Relaxed structures from a DFT study of K on Zr's site in HfZrO4 (P-1)

They can include metastable forms and reference structures, such as a clean host or a free molecule. Learned potentials proposed many of the starting structures, and made any amorphous part.

A periodic cell (Hf12KO48Zr11, charge -3), relaxed in r2SCAN:
72
Lattice="-6.0065 5.1987 -5.2178 -6.0416 -5.2094 -5.2139 -3.3502 0.0228 10.493" pbc="T T T"
O -8.219 -0.89 -7.055
K -10.279 0.11 -6.691
Hf -7.33 -2.419 -6.295
Hf -7.363 2.83 -6.27
O -9.065 1.974 -5.982
O -6.252 -3.975 -5.152
O -11.057 -1.452 -5.107
O -6.27 1.252 -5.094
O -11.519 1.384 -4.924
O -8.102 -1.784 -4.373
O -8.059 3.482 -4.332
Hf -9.855 -2.811 -4.096
Hf -9.795 2.379 -4.149
Zr -6.907 -0.258 -3.664
Zr -12.039 -0.216 -3.671
O -8.649 0.838 -3.413
O -5.493 3.665 -2.777
O -5.265 -1.351 -2.69
O -6.027 -3.726 -2.629
O -10.433 -1.358 -2.631
O -5.838 1.271 -2.451
O -10.938 1.331 -2.411
O -7.617 -0.89 -1.754
O -2.45 -0.783 -1.765
O -12.761 -0.852 -1.728
O -7.619 4.375 -1.704
Zr -14.509 0.23 -1.483
Zr -9.363 0.209 -1.468
Zr -4.24 0.214 -1.488
Hf -6.42 -2.442 -1.073
Hf -6.462 2.814 -1.044
O -8.217 -3.429 -0.803
O -8.17 1.739 -0.777
O -3.075 1.792 -0.814
O -10.049 -1.272 -0.053
O -4.889 -1.262 -0.084
O -5.377 1.229 0.137
O -10.473 1.3 0.142
O -7.227 -1.717 0.828
O -7.302 3.51 0.85
O -12.36 -1.791 0.872
Hf -8.927 -2.802 1.119
Hf -8.943 2.401 1.131
Zr -6.031 -0.233 1.544
Zr -11.196 -0.21 1.578
Zr -0.855 -0.205 1.556
O -12.852 0.881 1.57
O -7.808 -4.349 1.808
O -2.68 0.815 1.786
O -7.752 0.891 1.817
O -9.364 -1.367 2.52
O -4.453 -1.368 2.527
O -9.566 3.879 2.525
O -10.1 -3.822 2.746
O -10.045 1.397 2.771
O -4.954 1.381 2.753
O -6.713 -0.818 3.494
Zr -8.506 0.211 3.731
Zr -3.345 0.233 3.721
Hf -5.58 -2.385 4.168
Hf -5.574 2.821 4.185
O -7.352 -3.368 4.358
O -7.306 1.759 4.424
O -4.016 -1.258 5.132
O -9.087 3.942 5.144
O -9.129 -1.269 5.192
O -4.486 1.291 5.358
O -6.319 -1.729 6.08
Hf -8.061 -2.832 6.365
Hf -8.065 2.377 6.352
Zr -5.144 -0.2 6.774
O -6.886 0.874 7.048

A periodic cell (Hf12KO48Zr11, charge -1), relaxed in r2SCAN with forces of up to 0.31 eV/Å left:
72
Lattice="-6.0065 5.1987 -5.2178 -6.0416 -5.2094 -5.2139 -3.3502 0.0228 10.493" pbc="T T T"
O -9.176 2.125 -7.453
O -8.096 -0.843 -6.971
K -10.207 0.059 -6.591
Hf -7.354 -2.46 -6.215
O -6.243 -3.981 -5.098
O -11.083 -1.488 -5.089
O -6.303 1.258 -5.121
O -11.408 1.386 -4.922
O -8.199 3.271 -4.581
O -8.115 -1.813 -4.321
Hf -9.88 -2.823 -4.075
Hf -4.716 -2.785 -4.009
Hf -9.94 2.425 -3.955
Zr -12.038 -0.246 -3.656
Zr -6.956 -0.231 -3.673
O -8.728 0.83 -3.468
O -5.506 3.72 -2.794
O -5.337 -1.297 -2.668
O -6.006 -3.786 -2.612
O -10.46 -1.357 -2.613
O -5.857 1.297 -2.467
O -10.962 1.343 -2.352
O -12.811 -0.932 -1.771
O -7.647 -0.901 -1.762
O -7.715 4.26 -1.835
O -2.439 -0.73 -1.724
Zr -9.365 0.191 -1.455
Zr -4.254 0.23 -1.469
Zr -14.49 0.246 -1.438
Hf -6.416 -2.445 -1.085
Hf -6.476 2.821 -1.064
O -8.162 -3.512 -0.774
O -8.166 1.714 -0.771
O -3.103 1.819 -0.792
O -10.025 -1.308 -0.053
O -4.837 -1.321 -0.084
O -5.395 1.198 0.132
O -10.451 1.258 0.194
O -7.203 -1.711 0.785
O -7.357 3.602 0.777
O -12.413 -1.631 0.891
Hf -8.877 -2.825 1.121
Hf -8.915 2.401 1.118
Zr -0.93 -0.254 1.511
Zr -6.058 -0.224 1.545
Zr -11.006 -0.297 1.63
O -2.724 0.749 1.757
O -7.725 -4.273 1.912
O -7.692 0.943 1.865
O -12.585 1.132 1.946
O -9.322 -1.334 2.465
O -9.585 3.876 2.525
O -4.489 -1.36 2.581
O -10.055 -3.804 2.789
O -9.962 1.373 2.773
O -4.946 1.37 2.792
O -6.764 -0.908 3.466
Zr -3.355 0.222 3.743
Zr -8.478 0.196 3.785
Hf -10.666 2.867 4.07
Hf -5.58 2.826 4.213
Hf -5.61 -2.383 4.259
O -7.271 1.715 4.508
O -7.257 -3.536 4.618
O -9.16 3.92 5.108
O -9.116 -1.304 5.236
O -4.043 -1.264 5.152
O -4.465 1.309 5.396
O -6.384 -1.6 6.058
Hf -8.086 2.391 6.368
Zr -5.157 -0.151 6.793
O -6.867 0.957 7.111

A periodic cell (Hf12KO48Zr11, charge +1), relaxed in r2SCAN with forces of up to 0.40 eV/Å left:
72
Lattice="-6.0065 5.1987 -5.2178 -6.0416 -5.2094 -5.2139 -3.3502 0.0228 10.493" pbc="T T T"
K -9.601 -0.413 -6.622
Hf -7.315 -2.706 -6.02
O -10.288 1.748 -5.898
O -6.194 -4.051 -5.11
O -11.068 -1.404 -5.119
O -6.299 1.286 -5.11
O -11.433 1.425 -4.977
O -8.212 -1.679 -4.474
O -8.126 3.389 -4.535
Hf -9.835 2.495 -3.978
Zr -6.903 -0.236 -3.687
Zr -12.017 -0.302 -3.645
Zr -6.863 4.959 -3.582
O -8.657 0.891 -3.475
O -6.078 -3.751 -2.651
O -5.263 -1.337 -2.677
O -5.441 3.706 -2.724
O -10.447 -1.372 -2.644
O -5.839 1.268 -2.46
O -10.934 1.37 -2.43
O -12.767 -0.918 -1.775
O -7.642 -0.931 -1.848
O -2.521 -0.928 -1.792
O -7.728 4.245 -1.815
Zr -9.33 0.222 -1.521
Zr -4.285 0.196 -1.466
Zr -14.416 0.261 -1.501
Hf -6.396 -2.403 -1.135
Hf -6.458 2.819 -1.043
O -8.159 -3.501 -0.781
O -3.118 1.803 -0.821
O -8.142 1.691 -0.741
O -10.062 -1.246 -0.126
O -4.96 -1.182 -0.011
O -10.468 1.357 0.089
O -5.41 1.286 0.152
O -7.317 -1.643 0.785
O -7.332 3.575 0.801
O -12.391 -1.674 0.889
Hf -8.889 -2.858 1.046
Hf -8.937 2.446 1.108
Hf -3.88 2.382 1.149
Zr -11.216 -0.05 1.342
Zr -6.109 -0.18 1.544
O -7.673 -4.263 1.83
O -2.675 0.827 1.76
O -12.783 0.983 1.831
O -7.775 0.991 1.911
O -9.431 -1.134 2.373
O -9.533 3.943 2.545
O -4.512 -1.299 2.562
O -9.987 -3.746 2.778
O -4.966 1.373 2.776
O -10.124 1.452 2.782
O -10.72 -1.121 3.121
O -6.829 -0.867 3.458
Zr -3.359 0.238 3.718
Zr -8.497 0.286 3.805
Hf -5.609 -2.328 4.178
Hf -5.556 2.808 4.205
Hf -10.522 2.965 4.17
O -7.272 -3.455 4.493
O -7.282 1.736 4.517
O -4.038 -1.23 5.143
O -9.062 3.942 5.14
O -9.133 -1.324 5.218
O -4.473 1.311 5.374
O -6.335 -1.671 6.071
Hf -8.023 -2.823 6.445
Hf -8.038 2.388 6.404
Zr -5.164 -0.186 6.781
O -6.84 0.929 7.122

A periodic cell (Hf12KO48Zr11, charge -2, atomic moments summing to 0.9 μB), relaxed in r2SCAN with forces of up to 0.17 eV/Å left:
72
Lattice="-6.0065 5.1987 -5.2178 -6.0416 -5.2094 -5.2139 -3.3502 0.0228 10.493" pbc="T T T"
K -10.124 0.028 -6.676
Hf -7.367 2.855 -6.268
Hf -7.322 -2.529 -6.195
O -9.064 1.982 -5.986
O -6.251 -3.975 -5.127
O -11.06 -1.449 -5.109
O -6.269 1.264 -5.092
O -11.503 1.369 -4.944
O -8.13 -1.769 -4.386
O -8.069 3.501 -4.332
Hf -9.797 2.389 -4.155
Hf -9.884 -2.812 -4.077
Zr -6.898 -0.256 -3.664
Zr -12.03 -0.207 -3.677
O -8.641 0.846 -3.423
O -5.472 3.67 -2.75
O -5.261 -1.353 -2.681
O -5.975 -3.752 -2.602
O -10.442 -1.359 -2.638
O -5.845 1.269 -2.451
O -10.933 1.344 -2.425
O -7.62 -0.914 -1.773
O -2.452 -0.757 -1.752
O -12.753 -0.846 -1.717
O -7.636 4.354 -1.712
Zr -14.49 0.221 -1.479
Zr -9.343 0.216 -1.497
Zr -4.261 0.204 -1.486
Hf -6.411 -2.464 -1.071
Hf -6.464 2.815 -1.037
O -8.213 -3.452 -0.782
O -8.162 1.727 -0.763
O -3.098 1.832 -0.832
O -10.044 -1.264 -0.083
O -4.92 -1.267 -0.076
O -5.374 1.226 0.144
O -10.473 1.315 0.115
O -7.274 -1.706 0.844
O -12.337 -1.779 0.903
O -7.303 3.525 0.851
Hf -8.934 -2.837 1.096
Hf -8.941 2.428 1.129
Zr -11.17 -0.145 1.458
Zr -6.061 -0.225 1.551
Zr -0.844 -0.218 1.588
O -12.845 0.858 1.571
O -7.801 -4.341 1.814
O -2.665 0.84 1.794
O -7.768 0.909 1.841
O -9.443 -1.3 2.492
O -4.478 -1.35 2.526
O -9.563 3.913 2.529
O -10.051 1.446 2.749
O -10.087 -3.798 2.756
O -4.966 1.379 2.76
O -11.267 -0.792 3.453
O -6.763 -0.824 3.496
Zr -3.356 0.222 3.71
Zr -8.532 0.257 3.758
Hf -5.596 -2.37 4.154
Hf -5.575 2.823 4.184
O -7.356 -3.37 4.374
O -7.308 1.77 4.442
O -4.027 -1.256 5.127
O -9.118 -1.287 5.211
O -9.082 3.951 5.162
O -4.489 1.29 5.359
O -6.307 -1.739 6.093
Hf -8.041 -2.823 6.386
Hf -8.058 2.388 6.366
Zr -5.153 -0.195 6.78
O -6.893 0.873 7.055

A periodic cell (Hf12KO48Zr11, atomic moments summing to 0.9 μB), relaxed in r2SCAN with forces of up to 0.56 eV/Å left:
72
Lattice="-6.0065 5.1987 -5.2178 -6.0416 -5.2094 -5.2139 -3.3502 0.0228 10.493" pbc="T T T"
O -9.139 2.093 -7.177
O -8.171 -0.836 -7.024
K -10.274 0.022 -6.614
Hf -7.399 -2.452 -6.276
O -6.29 -3.968 -5.152
O -11.093 -1.508 -5.089
O -6.27 1.274 -5.106
O -11.398 1.383 -4.933
O -8.183 3.287 -4.588
O -8.131 -1.798 -4.369
Hf -9.879 -2.83 -4.079
Hf -4.85 -2.753 -4.12
Hf -9.933 2.43 -3.961
Zr -12.035 -0.249 -3.656
Zr -6.98 -0.222 -3.679
O -8.722 0.844 -3.473
O -5.518 3.702 -2.788
O -5.973 -3.793 -2.656
O -5.342 -1.315 -2.696
O -10.454 -1.355 -2.623
O -5.849 1.278 -2.46
O -10.952 1.341 -2.348
O -12.819 -0.95 -1.794
O -7.657 -0.916 -1.79
O -2.448 -0.818 -1.764
O -7.724 4.247 -1.849
Zr -9.367 0.186 -1.456
Zr -4.274 0.209 -1.477
Zr -14.481 0.255 -1.459
Hf -6.417 -2.446 -1.095
Hf -6.488 2.807 -1.066
O -8.142 -3.535 -0.77
O -8.17 1.696 -0.757
O -3.106 1.78 -0.808
O -10.025 -1.306 -0.055
O -4.84 -1.331 -0.096
O -5.394 1.184 0.128
O -10.464 1.269 0.218
O -7.22 -1.69 0.755
O -7.371 3.629 0.758
O -12.414 -1.589 0.894
Hf -8.878 -2.829 1.108
Hf -8.903 2.401 1.124
Zr -0.939 -0.256 1.517
Zr -6.051 -0.233 1.536
Zr -10.984 -0.287 1.621
O -2.714 0.759 1.764
O -7.693 -4.225 1.941
O -7.676 0.949 1.878
O -12.513 1.415 2.126
O -9.366 -1.336 2.464
O -9.555 3.885 2.534
O -4.492 -1.357 2.573
O -10.066 -3.819 2.763
O -9.942 1.38 2.796
O -4.949 1.368 2.787
O -6.787 -0.956 3.453
Zr -3.361 0.22 3.736
Zr -8.444 0.211 3.777
Hf -10.536 2.877 4.135
Hf -5.571 2.833 4.201
Hf -5.611 -2.399 4.266
O -7.25 1.713 4.526
O -7.218 -3.617 4.712
O -9.109 3.948 5.139
O -9.159 -1.293 5.19
O -4.066 -1.276 5.155
O -4.458 1.302 5.385
O -6.429 -1.61 6.061
Hf -8.049 2.388 6.395
Zr -5.154 -0.171 6.778
O -6.845 0.949 7.123

A periodic cell (Hf24KO96Zr23, charge -3), relaxed in r2SCAN:
144
Lattice="4.2063 -10.4216 -5.2528 -4.2767 -10.3946 5.2606 -6.9153 -0.0147 -10.4522" pbc="T T T"
Zr -3.575 -10.645 -14.16
O -2.705 -8.948 -13.132
O -4.295 -6.122 -12.261
O -4.344 -11.287 -12.232
K -0.944 -10.311 -11.963
Hf -3.095 -7.67 -11.561
Hf -3.173 -12.825 -11.536
O -4.9 -13.897 -11.258
O -4.88 -8.673 -11.271
O -6.745 -16.906 -10.556
O -6.743 -11.703 -10.555
O -6.712 -6.502 -10.559
O -6.678 -1.299 -10.592
O -1.729 -11.89 -10.388
O -2.179 -9.031 -10.199
O -3.928 -17.359 -9.655
O -4.028 -12.108 -9.651
O -3.932 -6.923 -9.655
Hf -5.667 -18.474 -9.363
Hf -5.602 -8.038 -9.367
Hf -0.463 -8.043 -9.429
Hf -5.614 -2.859 -9.36
Hf -5.647 -13.237 -9.35
Zr -2.697 -5.454 -8.951
Zr -7.844 -15.874 -8.902
Zr -2.732 -15.865 -8.942
Zr -7.847 -10.646 -8.914
Zr -2.708 -10.642 -8.949
Zr -7.822 -5.449 -8.909
O -4.461 -14.74 -8.659
O 0.685 -9.573 -8.697
O -4.434 -4.36 -8.651
O -4.475 -9.552 -8.644
O -1.103 -6.576 -7.969
O -6.419 -1.549 -8.02
O -6.22 -16.945 -7.933
O -6.281 -11.782 -7.928
O -1.095 -11.769 -7.913
O -6.25 -6.608 -7.937
O -6.774 -14.266 -7.699
O -1.618 -14.248 -7.739
O -6.773 -9.08 -7.708
O -1.594 -9.086 -7.683
O -6.743 -3.955 -7.68
O -3.389 -16.406 -6.988
O -8.567 -11.28 -6.98
O -3.432 -11.294 -7.017
O 1.717 -11.293 -7.047
O -8.544 -6.072 -6.994
O -3.404 -6.106 -7.019
Zr -0.024 -10.201 -6.752
Zr -5.171 -15.393 -6.73
Zr -5.167 -10.196 -6.729
Zr -5.144 -5.008 -6.721
Hf -2.291 -18.002 -6.291
Hf -7.405 -12.808 -6.276
Hf -2.246 -12.794 -6.316
Hf -7.391 -7.615 -6.293
Hf -2.228 -7.616 -6.322
O 1.168 -8.667 -6.064
O -9.162 -8.596 -6.114
O -3.99 -18.841 -5.988
O -9.127 -13.893 -6.028
O -3.976 -13.854 -6.038
O -3.942 -8.691 -6.029
O -3.96 -3.468 -6.032
O -0.661 -6.511 -5.352
O -5.853 -16.857 -5.315
O -0.67 -16.886 -5.333
O -5.84 -11.693 -5.323
O -0.668 -11.691 -5.33
O -5.794 -6.517 -5.331
O -6.302 -14.329 -5.092
O -1.162 -14.334 -5.12
O -6.257 -9.123 -5.124
O -1.14 -9.145 -5.097
O -6.281 -4.002 -5.098
O -1.101 -3.977 -5.101
O 2.107 -12.157 -4.453
O -8.16 -12.207 -4.383
O -2.971 -12.161 -4.42
O -2.979 -6.964 -4.414
O 2.145 -6.976 -4.432
O -2.973 -1.779 -4.403
O -2.97 -17.334 -4.328
Hf 0.414 -13.225 -4.151
Hf -4.714 -13.221 -4.126
Hf -4.716 -8.03 -4.13
Hf 0.427 -8.042 -4.143
Hf -4.727 -2.81 -4.126
Zr -1.808 -15.828 -3.696
Zr -7.005 -10.627 -3.676
Zr -1.806 -10.636 -3.691
O -8.66 -9.538 -3.688
Zr -1.8 -5.447 -3.704
O 1.531 -9.592 -3.465
O 1.563 -14.756 -3.445
O -3.547 -14.733 -3.413
O -3.523 -9.533 -3.426
O -3.523 -4.363 -3.429
O -0.238 -16.982 -2.721
O -5.152 -11.794 -2.739
O -0.229 -11.784 -2.72
O -0.212 -6.579 -2.73
O -5.329 -6.543 -2.729
O -0.774 -19.464 -2.529
O -5.869 -14.271 -2.478
O -0.728 -14.256 -2.483
O -0.729 -9.053 -2.482
O -5.831 -9.025 -2.502
O -0.693 -3.861 -2.489
O -7.358 -11.297 -1.817
O -2.507 -11.261 -1.756
O -2.51 -6.081 -1.772
O -2.53 -16.46 -1.75
Zr -4.28 -15.404 -1.503
Zr 0.843 -15.402 -1.509
Zr -4.3 -10.214 -1.526
Zr 0.865 -10.194 -1.514
Zr -4.254 -4.984 -1.514
Zr 0.895 -5.011 -1.523
Hf -1.38 -18.009 -1.086
Hf -6.474 -12.822 -1.057
Hf -1.376 -12.8 -1.07
Hf -1.364 -7.609 -1.071
Hf -1.329 -2.383 -1.081
O -3.096 -13.864 -0.792
O -3.085 -8.667 -0.803
O -3.053 -3.465 -0.806
O -4.912 -11.705 -0.07
O -0.316 -19.56 0.051
O -0.298 -14.347 0.13
O -5.4 -9.139 0.121
O -0.273 -9.136 0.128
O -0.255 -3.939 0.123
O -2.102 -6.969 0.84
O -2.113 -12.177 0.851
Hf -3.838 -13.236 1.122
Hf -3.835 -8.028 1.094
Zr -6.072 -10.638 1.53
O -2.672 -14.762 1.812
O -2.681 -9.566 1.779
O -4.478 -11.766 2.52
Zr -3.389 -10.171 3.724

A periodic cell (Hf24KO96Zr23, charge -1), relaxed in r2SCAN:
144
Lattice="4.2063 -10.4216 -5.2528 -4.2767 -10.3946 5.2606 -6.9153 -0.0147 -10.4522" pbc="T T T"
Zr -3.576 -10.629 -14.141
O -2.629 -8.946 -13.097
O -4.321 -6.128 -12.262
O -4.351 -11.297 -12.239
K -0.85 -10.33 -11.846
Hf -3.105 -7.65 -11.56
Hf -3.191 -12.824 -11.538
O -4.9 -13.936 -11.248
O -4.846 -8.693 -11.236
O -6.741 -16.929 -10.559
O -6.752 -11.708 -10.558
O -6.718 -6.5 -10.55
O -6.686 -1.287 -10.574
O -1.752 -11.903 -10.37
O -2.086 -9.009 -10.191
O -3.981 -17.24 -9.736
O -4.057 -12.088 -9.662
O -3.925 -6.905 -9.649
Hf -5.665 -13.236 -9.354
Hf -5.606 -8.034 -9.354
Hf -5.652 -18.378 -9.289
Hf -5.627 -2.828 -9.338
Hf -0.603 -7.988 -9.237
Zr -2.755 -15.839 -8.952
Zr -7.881 -15.847 -8.91
Zr -2.727 -10.667 -8.935
Zr -7.859 -10.648 -8.92
Zr -7.831 -5.459 -8.916
Zr -2.739 -5.417 -8.939
O 0.621 -9.574 -8.782
O -4.461 -14.706 -8.632
O -4.446 -9.521 -8.626
O -4.422 -4.305 -8.621
O -6.385 -1.504 -7.985
O -6.273 -16.873 -7.936
O -6.288 -11.76 -7.933
O -1.104 -11.762 -7.91
O -6.247 -6.588 -7.936
O -1.148 -6.566 -7.923
O -1.613 -14.25 -7.742
O -6.79 -14.235 -7.698
O -6.768 -9.075 -7.709
O -6.756 -3.945 -7.679
O -1.607 -9.061 -7.647
O -4.09 -18.685 -7.52
O 1.704 -11.278 -7.062
O -8.606 -6.174 -7.059
O -3.386 -16.375 -6.965
O -8.6 -11.318 -7.017
O -3.433 -11.306 -7.019
O -3.423 -6.093 -7.005
Zr -5.185 -15.376 -6.725
Zr -5.173 -10.2 -6.746
Zr -0.031 -10.218 -6.745
Zr -5.17 -5.014 -6.709
Hf -7.417 -12.792 -6.285
Hf -2.24 -12.805 -6.314
Hf -7.395 -7.621 -6.285
Hf -2.255 -7.599 -6.271
O 1.166 -8.69 -6.062
O -9.109 -13.89 -5.974
O -3.976 -13.853 -6.043
O -3.94 -8.701 -6.02
O -3.975 -3.464 -6.021
O -9.061 -8.758 -5.899
O -5.818 -16.895 -5.308
O -5.807 -11.741 -5.338
O -0.663 -11.7 -5.336
O -5.804 -6.549 -5.33
O -0.665 -6.5 -5.339
O -1.162 -14.378 -5.123
O -6.312 -14.341 -5.086
O -6.245 -9.173 -5.115
O -1.133 -9.148 -5.085
O -6.285 -4.01 -5.096
O -1.098 -3.971 -5.085
O -3.12 -17.522 -4.596
O 2.1 -12.141 -4.451
O 2.113 -6.93 -4.476
O -2.939 -12.207 -4.408
O -8.191 -12.066 -4.375
O -2.982 -6.964 -4.396
O -2.976 -1.791 -4.386
Hf -4.676 -13.266 -4.147
Hf 0.407 -13.243 -4.145
Hf -4.692 -8.058 -4.149
Hf 0.423 -8.039 -4.138
Hf -4.732 -2.815 -4.114
Zr -1.868 -15.919 -3.768
Zr -6.803 -10.73 -3.662
Zr -1.786 -10.65 -3.689
Zr -1.786 -5.441 -3.685
O -3.576 -14.833 -3.462
O 1.571 -14.746 -3.432
O -3.49 -9.553 -3.435
O 1.558 -9.549 -3.433
O -3.529 -4.377 -3.429
O -8.382 -9.282 -3.339
O -0.28 -17 -2.766
O -5.128 -11.786 -2.805
O -0.214 -11.811 -2.713
O -5.357 -6.572 -2.736
O -0.212 -6.581 -2.715
O -0.782 -19.48 -2.532
O -5.842 -14.27 -2.46
O -0.767 -14.312 -2.513
O -5.751 -9.063 -2.525
O -0.722 -9.068 -2.474
O -0.705 -3.86 -2.472
O -2.601 -16.574 -1.873
O -7.267 -11.271 -1.779
O -2.5 -11.293 -1.766
O -2.526 -6.098 -1.777
Zr -4.269 -15.405 -1.485
Zr 0.828 -15.418 -1.53
Zr -4.258 -10.24 -1.512
Zr 0.867 -10.191 -1.5
Zr -4.239 -4.973 -1.519
Zr 0.888 -4.991 -1.499
Hf -6.45 -7.574 -1.215
Hf -1.387 -18.035 -1.086
Hf -1.362 -12.826 -1.086
Hf -1.358 -7.609 -1.07
Hf -1.341 -2.371 -1.072
Hf -6.49 -12.862 -1.012
O -3.083 -13.904 -0.796
O -3.076 -8.701 -0.791
O -3.059 -3.463 -0.805
O -4.91 -11.717 -0.073
O -4.947 -6.508 -0.142
O -0.303 -19.533 0.08
O -0.31 -14.353 0.117
O -5.447 -9.143 0.074
O -0.265 -9.128 0.134
O -0.252 -3.92 0.136
O -2.133 -12.158 0.822
O -2.143 -6.944 0.798
Hf -3.845 -13.216 1.136
Hf -3.846 -8.042 1.075
Zr -6.091 -10.625 1.518
O -2.679 -14.728 1.845
O -2.661 -9.508 1.835
O -4.492 -11.762 2.525
Zr -3.396 -10.174 3.746

A periodic cell (Hf24KO96Zr23, charge +1), relaxed in r2SCAN:
144
Lattice="4.2063 -10.4216 -5.2528 -4.2767 -10.3946 5.2606 -6.9153 -0.0147 -10.4522" pbc="T T T"
Zr -3.545 -10.634 -14.125
O -2.712 -8.957 -13.145
O -4.365 -11.327 -12.254
O -4.282 -6.136 -12.274
Hf -3.053 -7.631 -11.619
Hf -3.188 -12.815 -11.546
O -4.817 -8.695 -11.253
O -4.893 -13.928 -11.243
O -6.751 -16.919 -10.573
O -6.743 -11.706 -10.57
O -6.67 -1.295 -10.568
O -6.694 -6.497 -10.549
O -1.743 -11.862 -10.376
O -2.044 -9.015 -10.254
O -3.956 -17.333 -9.712
O -4.039 -12.118 -9.656
O -3.896 -6.918 -9.653
Hf -5.683 -18.467 -9.353
Hf -5.659 -13.259 -9.357
Hf -5.571 -8.025 -9.385
Hf -5.628 -2.833 -9.352
Hf -0.478 -7.941 -9.232
Zr -2.773 -15.888 -8.957
Zr -7.857 -15.877 -8.923
Zr -2.727 -10.752 -8.898
Zr -7.818 -10.637 -8.93
Zr -7.83 -5.434 -8.92
Zr -2.741 -5.419 -8.933
O -4.37 -9.512 -8.651
O 0.679 -9.529 -8.728
O -4.435 -14.728 -8.615
O -4.433 -4.314 -8.623
O -6.274 -11.779 -7.966
O -6.35 -1.507 -7.966
O -6.223 -16.937 -7.943
O -1.111 -11.797 -7.883
O -6.238 -6.58 -7.94
O -1.123 -6.525 -7.908
O -6.764 -14.277 -7.697
O -1.631 -14.275 -7.715
O -6.725 -9.071 -7.747
O -1.594 -9.056 -7.68
O -6.764 -3.939 -7.682
O -3.497 -16.651 -7.055
O 1.688 -11.314 -7.087
O -3.459 -11.376 -7.045
O -8.556 -11.284 -6.999
O -8.575 -6.1 -7.033
O -3.415 -6.067 -6.985
Zr -5.147 -10.192 -6.783
Zr -5.202 -15.418 -6.726
Zr -0.029 -10.208 -6.735
Zr -5.201 -5.027 -6.731
K -4.502 -0.42 -6.658
Hf -7.408 -12.808 -6.31
Hf -2.242 -12.824 -6.271
Hf -7.408 -7.589 -6.333
Hf -2.241 -7.598 -6.281
O 1.167 -8.699 -6.059
O -3.938 -13.961 -5.984
O -9.107 -13.895 -5.994
O -9.098 -8.685 -6.046
O -3.919 -8.718 -5.995
O -4.031 -3.411 -6.039
Hf -2.184 -2.715 -6.023
O -5.177 -19.062 -5.895
O -5.844 -11.684 -5.4
O -0.714 -11.69 -5.31
O -5.806 -6.522 -5.324
O -0.661 -6.513 -5.323
O -5.866 -16.782 -5.242
O -6.247 -9.089 -5.191
O -6.323 -14.289 -5.079
O -1.155 -14.339 -5.109
O -1.15 -9.144 -5.087
O -6.288 -4.003 -5.08
O -1.063 -4.024 -5.031
O -3.03 -17.425 -4.543
O 2.105 -12.133 -4.458
O 2.123 -6.952 -4.476
O -3.085 -1.667 -4.488
O -8.187 -12.106 -4.385
O -3.066 -12.13 -4.405
O -2.99 -6.946 -4.392
Hf -4.716 -13.304 -4.174
Hf 0.424 -13.207 -4.131
Hf 0.435 -8.059 -4.137
Hf -4.694 -8.016 -4.143
Hf -4.798 -2.832 -4.083
Zr -7.037 -10.487 -3.936
Zr -1.81 -15.85 -3.72
Zr -1.823 -10.626 -3.671
Zr -1.764 -5.491 -3.632
O -8.61 -9.444 -3.491
O -3.551 -14.788 -3.431
O 1.553 -14.747 -3.444
O 1.542 -9.58 -3.446
O -3.55 -9.508 -3.367
O -3.473 -4.296 -3.429
O -5.245 -11.583 -2.861
O -0.257 -16.991 -2.747
O -0.27 -11.791 -2.712
O -0.195 -6.602 -2.699
O -5.301 -6.519 -2.709
O -0.77 -19.482 -2.539
O -0.764 -14.293 -2.495
O -0.748 -9.072 -2.475
O -5.906 -8.997 -2.502
O -0.671 -3.864 -2.466
O -5.785 -14.191 -2.428
O -6.538 -11.568 -2.147
O -2.576 -16.562 -1.857
O -2.576 -11.297 -1.754
O -2.507 -6.088 -1.756
Zr -4.219 -15.427 -1.483
Zr 0.836 -15.402 -1.517
Zr -4.264 -10.156 -1.459
Zr 0.882 -10.185 -1.514
Zr 0.915 -5 -1.5
Zr -4.196 -4.92 -1.517
Hf -1.374 -18.042 -1.084
Hf -1.367 -12.807 -1.078
Hf -1.324 -7.613 -1.055
Hf -6.303 -7.487 -1.121
Hf -1.317 -2.374 -1.062
O -3.082 -13.896 -0.764
O -3.09 -8.653 -0.783
O -3.048 -3.436 -0.792
O -4.872 -6.451 -0.112
O -0.301 -19.554 0.041
O -4.919 -11.747 -0.05
O -0.307 -14.349 0.121
O -5.44 -9.121 0.099
O -0.249 -9.122 0.115
O -0.251 -3.924 0.131
O -2.097 -12.163 0.846
O -2.098 -6.967 0.837
Hf -3.799 -8.033 1.126
Hf -3.771 -13.215 1.17
Zr -6.063 -10.621 1.557
O -2.648 -14.751 1.841
O -2.663 -9.554 1.791
O -4.475 -11.761 2.539
Zr -3.382 -10.19 3.73
